Computed values

orthorhombic MgSiN2 (Pna21), -1.2% uniaxial strain along [100]
functional: DFT (PBEsol)
lowest optical phonon frequency at Γ (imaginary shown as negative): 211.7 cm^-1
average ε_∞: 4.418
n_avg (long-wavelength limit, mean over directions): 2.102

VSiO2 (R-3m)
functional: SevenNet-l3i5 (machine-learned potential)
lowest optical phonon frequency at Γ (imaginary shown as negative): 240.2 cm^-1

Ag8Ga (I4/mmm)
functional: r2SCAN meta-GGA
lowest optical phonon frequency at Γ (imaginary shown as negative): 80.29 cm^-1

HfNb3CN3 (Amm2)
functional: SevenNet-l3i5 (machine-learned potential)
lowest optical phonon frequency at Γ (imaginary shown as negative): 101.7 cm^-1

Li5BiF8 (C2/m)
functional: DFT (PBEsol)
remark: doubtful: it relaxed to a cell whose proportions differ from the given one's by over 8%
lowest optical phonon frequency at Γ (imaginary shown as negative): -60.47 cm^-1
average ε_∞: 2.368
n_avg (long-wavelength limit, mean over directions): 1.539

YPd (Cmcm), -2.4% uniaxial strain along [010]
functional: HSE03
lowest optical phonon frequency at Γ (imaginary shown as negative): 91.30 cm^-1

NbRh3Al2 (P4/mmm), on the lattice of NbRh3Ga2
functional: r2SCAN meta-GGA
lowest optical phonon frequency at Γ (imaginary shown as negative): 109.7 cm^-1

RuRh3Ga4 (P4/mmm)
functional: PET-OMAD-S (machine-learned potential)
lowest optical phonon frequency at Γ (imaginary shown as negative): 72.76 cm^-1

SnGe3Si6 (I-4m2), -3% uniaxial strain along [110]
functional: r2SCAN meta-GGA
lowest optical phonon frequency at Γ (imaginary shown as negative): 68.60 cm^-1

In3GaP3Sb (Pm)
functional: DFT (PBEsol)
lowest optical phonon frequency at Γ (imaginary shown as negative): 31.31 cm^-1

Sc2OS (R-3m)
functional: SevenNet-l3i5 (machine-learned potential)
lowest optical phonon frequency at Γ (imaginary shown as negative): 175.2 cm^-1

V2IrC (R-3m)
functional: DFT (PBEsol)
lowest optical phonon frequency at Γ (imaginary shown as negative): 114.6 cm^-1
ρ_ab (phonon-limited, 300 K): 16.50 μΩ-cm
c-axis electron-phonon resistivity at 300 K: 56.08 μΩ-cm
λ: 0.566
mean free path of electrons at 300 K: 4.080 nm

MnAlSn (I4mm)
functional: PET-OMat-S (machine-learned potential)
lowest optical phonon frequency at Γ (imaginary shown as negative): 168.5 cm^-1

Al2Se5 (I4/m)
functional: r2SCAN meta-GGA
lowest optical phonon frequency at Γ (imaginary shown as negative): 93.56 cm^-1
average ε_∞: 8.181
n_avg (long-wavelength limit, mean over directions): 2.860
extraordinary minus ordinary refractive index: -0.723

SrZnSeO5 (C2/c), using the SrZnTeO5 cell parameters
functional: HSE06 hybrid DFT
lowest optical phonon frequency at Γ (imaginary shown as negative): -250.3 cm^-1

W2AlC (P63/mmc)
functional: r2SCAN meta-GGA
lowest optical phonon frequency at Γ (imaginary shown as negative): 55.51 cm^-1